Computed values

According to DFT (r2SCAN), Ba7Pd5 (C2/m) has an avg. Bader vol. (Ba) of 33.2 Å^3 and an avg. Bader vol. (Pd) of 42.0 Å^3.